Simulation summary

| compound | symmetry | system | theory | result |
|---|---|---|---|---|
| I6Se2Sn5 | C2/m | - | r2SCAN+rVV10 | volume 35.2 Å³ per atom |
| NaInS2 | R-3m | (10-14) surface | r2SCAN+rVV10 | surface energy 0.47 J/m² |
| CuNb2 | Fmmm | - | r2SCAN meta-GGA | net magnetic moment 0.00 μB per atom |
| F6LiPbRb | P-31c | - | HSE06 hybrid DFT | calculated least direct gap 5.72 eV; calculated band gap with spin-orbit coupling 5.72 eV |